{"compound": "4H-SiC", "space_group": "P63mc", "system": "As on Si's site next to Ti on Si's site, 4H polytype, charge 0, spin 1/2, on the hexagonal site of Si and the quasi-cubic site of Si, about Cs symmetry, nucleus: Si with 4 C at 1.83 to 1.90 Å, 3.11 Å from the atom with the most spin, mean of 2 alike", "method": "DD-PBE0 on HSE06 geometries", "remark": "rough, as it's sensitive to the k-mesh; the isotropic part lacks core polarization", "²⁹Si isotropic hyperfine coupling constant [MHz]": -22.5, "axial component b of the ²⁹Si hyperfine tensor (A∥ = a + 2b) [MHz]": -1.18}
{"compound": "diamond cubic Si", "space_group": "Fd-3m", "system": "Sn on Si's site next to interstitial Cr, charge +1, spin 5/2, about C2v symmetry, nucleus: Si with 4 Si at 2.35 to 2.42 Å and 1 Cr at 2.74 Å, 2.74 Å from the atom with the most spin", "method": "HSE06", "remark": "the isotropic part lacks core polarization", "²⁹Si isotropic hyperfine coupling constant [MHz]": 2.43, "axial component b of the ²⁹Si hyperfine tensor (A∥ = a + 2b) [MHz]": -1.43}
{"compound": "β-Si3N4", "system": "Os_Si defect, charge -1, spin 1/2, about Cs symmetry, nucleus: Si with 4 N at 1.68 to 1.76 Å, 2.97 Å from the atom with the most spin, mean of 2 alike", "method": "DD-PBE0 on HSE06 geometries", "remark": "the isotropic part lacks core polarization", "²⁹Si isotropic hyperfine coupling constant [MHz]": -24.1, "axial component b of the ²⁹Si hyperfine tensor (A∥ = a + 2b) [MHz]": -1.27}
{"compound": "ZrSiO4", "space_group": "I41/amd", "system": "vacancy of O next to a vacancy of O, charge -1, spin 1/2, about C2 symmetry, nucleus: Si with 3 O at 1.68 to 1.69 Å, 3.32 Å from the atom with the most spin, mean of 2 alike", "method": "PBEsol on HSE06 geometries", "remark": "this charge is never the stable one; the isotropic part lacks core polarization", "²⁹Si isotropic hyperfine coupling constant [MHz]": 35.3, "axial component b of the ²⁹Si hyperfine tensor (A∥ = a + 2b) [MHz]": 1.70}